Simulation summary

We ran r2SCAN+rVV10 on Ba2MnZrS5 in Cmc21 and found that its bulk modulus K is 50 GPa.
We ran r2SCAN on Gd3ONTe2 in Pnma and found that its bulk modulus K is 64 GPa.